Task: estimate the HSE06 result for Rb2SeCl2F4 in I4/mmm.
Answer: computed VBM–CBM gap 3.80 eV

Task: estimate the HSE06 result for NaLi2GaP2 in P-4m2.
Answer: computed VBM–CBM gap 1.61 eV